First-principles data

AlNi in C2/m was studied in MEAM (force field) (remark: doubtful: it relaxed to a cell whose proportions differ from the given one's by over 8%), where its energy relative to the CsCl-type phase equals 130.6 meV/atom. Within WC, CsBr in P63/mmc (started as wurtzite) (remark: doubtful: it includes the strain energy of another functional's geometry) is found to have an energy relative to the CsCl-type phase of 36.11 meV/atom. Within HSE06 hybrid DFT, RuSi in F-43m (remark: doubtful: it includes the strain energy of another functional's geometry) is found to have an energy relative to the CsCl-type phase of 1057 meV/atom.